r²SCANh predicts that Ga2PbBr6 in R3 (-3% biaxial strain in the (0001) plane) has a theoretical energy band gap of 3.6 eV.

HSE gives CrPd4Au in Pmmm a theoretical energy band gap of 0.0 eV.

r²SCAN gives HfSn2GeO8 in Cmmm a theoretical energy band gap of 2.6 eV.

DFT-LDA gives Al2Ni3Ca in P6/mmm, no. 191 a theoretical energy band gap of 0.0 eV.

PBEsol+DMFT predicts that La2Ni2GeP in P-6m2 has a theoretical energy band gap of 0.0 eV.

HSE gives CuLa2Si in Pmmm, no. 47 a theoretical energy band gap of 0.0 eV.

r²SCAN+D3(BJ) predicts that TiHfSe4 in P2/m, no. 10 (remark: doubtful: the gap is so narrow that the bands may be crossed or inverted) has a theoretical energy band gap of 0.1 eV.

HSE gives Al5Ga2Sb7 in R3m, no. 160 a theoretical energy band gap of 1.3 eV.

r²SCAN predicts that AgKO2 in C2/c, no. 15 ((001) biaxial strain, ε = +0.5%) has a theoretical energy band gap of 1.6 eV.

HSE predicts that Sr2SiAl7 in P-4m2, no. 115 has a theoretical energy band gap of 0.0 eV.

optPBE-vdW predicts that Mo2Ta2CN in Pm, no. 6 has a theoretical energy band gap of 0.0 eV.

r²SCAN gives RhRbCs2F6 in R-3, no. 148 (remark: doubtful) a theoretical energy band gap of 2.8 eV.

HSE predicts that Ni3RuY2 in R-3m, no. 166 has a theoretical energy band gap of 0.0 eV.

HSE gives aluminum monoxycarbide in R-3m, no. 166 ((10-10) biaxial strain, ε = +1.5%) a theoretical energy band gap of 1.5 eV.

HSE gives Bi2SrBaCs2 in P-4m2, no. 115 a theoretical energy band gap of 1.1 eV.

HISS+SOC predicts that tantalum tetraboride in P63/mmc, no. 194 has a theoretical energy band gap of 0.0 eV.